Simulation summary

crystal	space group	system	theory	remark	result
In8Se	#139	(1 1 0) slab, d_slab = 16.0 Å	vdW-DF3-opt2	doubtful: it includes the strain energy of another functional's geometry	γ_surf 0.42 J m⁻²
La6Ir2PtNi	#146	neutral iridium-site vacancy (next to 6 La and 1 Ni), cell size N_atoms = 30	r2SCAN+rVV10	-	electronic DOS in a window of about ±0.4 eV centered on the Fermi energy 0.827 states/eV per atom